1. CsFe₂(PO₄)₂ [I4̄]: r2SCAN meta-GGA states at Fermi level 0.767 per eV per atom
2. Ti₆BiSb [P4̄m2]: GGA-PBE states at Fermi level 1.92 per eV per atom
3. ordered Hf₀.₅Ti₀.₅Ni₃ [P4/mmm]: r2SCAN meta-GGA states at Fermi level 0.17 per eV per atom
4. CrGeO₄ [I4₁md]: r2SCAN+U states at Fermi level 0.039 per eV per atom
5. NaAlP₂ [I4̄m2]: r2SCAN meta-GGA states at Fermi level 0.121 per eV per atom
6. U2BC2 [I4/mmm]: r2SCAN meta-GGA states at Fermi level 0.67 per eV per atom
7. Zr₃Be₅Zn [P6̄2m]: GGA-PBEsol states at Fermi level 0.60 per eV per atom
8. Os2SiB [Pnma]: r2SCAN meta-GGA states at Fermi level 0.393 per eV per atom
9. CaPt(CN)₂ [Cmcm]: r2SCAN meta-GGA states at Fermi level 0.062 per eV per atom